At the r2SCAN level, Cu$_2$MgSrZn$_2$ in P-3m1, #164 shows a states at the Fermi level of 0.41 per eV per atom.
According to r2SCAN, Ba$_5$LaPd$_4$ in C2/m, #12 has a mean Bader charge (Ba) of 0.88 e, a mean Bader charge (La) of 1.47 e and a mean Bader charge (Pd) of -1.47 e.
According to r2SCAN, SrNpIrO6 in P-31c has an energy above hull of 106 meV/atom, a cohesive energy of 5.76 eV/atom, a density of 7.54 g/cm³ and a formation energy with spin-orbit coupling of -2.432 eV/atom.
At the r2SCAN level, MnPd2Au in Fm-3m shows a net magnetic moment of 0.0 μB/atom.
At the r2SCAN level, Zr2TaCo2 in Immm shows a nearest neighbours (Ta–Co) of 2.40 Å and a nearest neighbours (Zr–Co) of 2.82 Å.
According to r2SCAN, AlAu$_7$Ba$_2$ in P-4m2, #115 has a states at Fermi level with spin-orbit coupling of 0.35 per eV per atom.
According to r2SCAN shifted to the HSE06 gap, K$_3$O$_6$PuRb$_2$ in C2/m, #12 has an onset of direct absorption at 1 per μm of 3.56 eV, a theoretical onset above band gap of 0.05 eV, an onset of direct absorption at 10 per μm of 3.62 eV, a direct absorption at 589 nm of 0.00 per μm and an efficiency of an ideal solar cell 0.5 μm thick by direct absorption of 1.0 %.
According to r2SCAN+rVV10, the 121Sb Mössbauer parameters of RbSbTe$_3$Zn in Cmcm, #63 has an isomer shift against InSb (Sb) of -6.60 mm/s, a quadrupole coupling (Sb) of -1.39 mm/s, a field gradient Vzz (Sb) of 3.18 ×10²¹ V/m² and a field gradient's asymmetry (Sb) of 0.07.